First-principles data

Compound, Space group, Case, Functional, Remark, Result
Co4NiAl3, "Cmmm, No. 65", -, EAM (force field), -, bulk modulus 137 GPa
LaGa3, "C2/m, No. 12", "(001)-oriented surface, 20.8 Å film", HSE, -, work function 3.95 eV
Ge9Si, "I-4, No. 82", "P-on-Si substitution, 1 in 4", GGA-PBEsol, doubtful, substitution energy 0.15 eV
VReMoO8, P3m1, -, LDA, -, density of states within about 0.4 eV of the Fermi level 0.325 states/eV per atom; spin polarisation near the Fermi level 56.68 %; largest spin moment on one atom 1.348 μB
Ti3TaN, "Pm-3m, No. 221", "neutral Ta vacancy, 40-atom cell", r²SCAN, -, mean outward shift of the defect site's first shell of neighbours 0.048 Å; largest shift of a host atom 0.050 Å
CaH2PbO2Br2, "Cm, No. 8", "N-on-O substitution (3-fold site), 1 in 8", GGA-PBEsol, -, substitution energy 4.95 eV
Y8CTe3S3, "R-3m, No. 166", "neutral Te-on-Y antisite (5-fold site), 30-atom cell", r²SCAN, -, density of states within about 0.4 eV of the Fermi level 0.404 states/eV per atom
BaAl2Te4, "P4/nbm, No. 125", "(100)-oriented surface, 12.7 Å film", HISS, -, calculated smallest direct gap 2.951 eV